Calculations on TiRuO₄ (No. 14) with r2SCAN yield a largest atomic magnetic moment of 0.50 μ_B, a μ_0M of 0.00 T and a ferromagnetic stabilization energy relative to the lowest competing magnetic order of -23 meV per magnetic atom.